Computed values

- cubic SrLaAg2 [Fm-3m, no. 225]: r2SCAN meta-GGA average Bader volume of Sr 20.0 Å3, average Bader volume of La 26.3 Å3, average Bader volume of Ag 33.3 Å3